r2SCAN meta-GGA predicts that a Ga atom (neighbours O at 1.83, 1.84 and 1.91 Å; H at 1.64 Å; nearest metal Zn at 3.16 Å; 1.64 Å from the defect) at interstitial H (charge -1; as H on metal; nearest metals Ga at 1.6 Å, Zn at 1.8 Å, Zn at 3.0 Å, Ga at 3.4 Å and Ga at 3.4 Å) in amorphous Ga-Zn oxide (Ga:Zn = 2:1) (remark: such values missed their lab check; a learned potential made the glass; usually not the lowest form at this charge) has a ⁷¹Ga QCC (C_Q) of 17.1 MHz and an electric field gradient asymmetry parameter of 0.43.
HSE06 on r2SCAN geometries gives a Ga atom (bonded to 4 O; to 5 O without the defect; 2.52 Å from the defect) at an O vacancy holding one H (charge +1; as H on metal; the missing O was bonded to 4 Ga; nearest metals Ga at 1.9 Å, Ga at 2.2 Å, Ga at 2.3 Å, Ga at 2.5 Å and Ga at 3.3 Å) in amorphous ternary oxide containing indium and gallium in a mole ratio of 1 to 5 (remark: such values missed their lab check; a learned potential made the glass) a ⁷¹Ga QCC (C_Q) of -19.8 MHz.